{"compound": "PtSi(011) slab with one Zr atom substituted at the Pt site 1.0 Å below its Si-terminated surface", "system": "axes b < a < c", "method": "rev-vdW-DF2", "vertical offset of Zr above the highest atoms of the clean substrate [angstrom]": -0.31, "off-centre displacement of the zirconium atom [angstrom]": 0.68, "d_min(Zr–Si) [angstrom]": 2.60, "d_min(Zr–Pt) [angstrom]": 2.84, "atoms-in-molecules (AIM) charge of zirconium [e]": 1.40, "max. host atom displacement [angstrom]": 0.29}